DFT results

## tetragonal intermetallic Ta3Cr5 (P4/mmm, #123)
LAK results
remark: doubtful: it includes the strain energy of another functional's geometry
formation energy from the elements: 0.36 eV/atom

## monoclinic Ca2CN2I2 (C2/m, #12)
r2SCAN results
calculated electronic band gap: 4.41 eV

## Mg2GeO4 (Fd-3m), -1.5% uniaxial strain along [001]
r2SCAN results
lowest zone-centre optic mode frequency (negative when imaginary): 207.4 cm⁻¹

## cubic ordered Mg1.5Zn0.5Si (Pn-3m, #224)
HISS results
polycrystalline longitudinal sound velocity: 6.821 km/s
S-wave velocity of the polycrystalline material: 4.177 km/s
Debye temperature (elastic): 504.8 K